Simulation summary

PBEsol+SOC gives UPtP2 [P4/nmm, No. 129] a D(E) averaged from about 0.2 eV below to about 0.2 eV above EF of 1.257 states/eV per atom, a largest local magnetic moment (spin contribution) of 0.391 μ_B and a largest magnitude of the atomic orbital moment μL of 0.601 μ_B.
PBEsol predicts that CoCuP [F-43m] (on the lattice of CoCuAs) has a D(E) averaged from about 0.2 eV below to about 0.2 eV above EF of 0.929 states/eV per atom, a mean Fermi velocity ⟨vF⟩ of 4.024 10⁵ m/s, an isotropic shear modulus μ (Hill approximation) of 46.29 GPa, an aggregate Young's modulus Y (VRH) of 119.7 GPa, a C11 of 147.2 GPa and a C12 of 70.91 GPa.